Simulation summary

Crystal, System, Functional, Remark, "log₁₀ of the net reaction rate per surface site (s⁻¹) at 150 °C, side reactions ignored", "log₁₀ of the net reaction rate per surface site (s⁻¹) at 250 °C, side reactions ignored", "log₁₀ of the net reaction rate per surface site (s⁻¹) at 350 °C, side reactions ignored", "log₁₀ of the net reaction rate per surface site (s⁻¹) at 450 °C, side reactions ignored"
bare Mo(110) slab, "reaction Ti(NMe2)4 → C8H23N4Ti* + H* (by C-H scission; Ti(NMe2)4 = tetrakis(dimethylamido)titanium), 1.12 nm² cell, gas at 10 Pa", transition-state theory on optB88-vdW//r²SCAN+rVV10, r2SCAN+rVV10 missed its lab check on sticking probabilities, 4.2, 4.2, 4.1, 4.1
"β-Si3N4(0001) with 6.0 OH and 6.0 NH per nm², carrying the product of O-H* + MoOF4 → O-MoOF3* + HF", "reaction MoOF3* + H2 → MoHF3(OH)*, 1.50 nm² cell, gas at 10 Pa", transition-state theory on rev-vdW-DF2//r²SCAN+rVV10, "not checked against measurements; the precursor's own reaction is doubtful; the product can fall back, so it assumes a further step that takes 1 s; the slab has a lower form; with estimated vibrations", -25.9, -23.1, -21.3, -20.0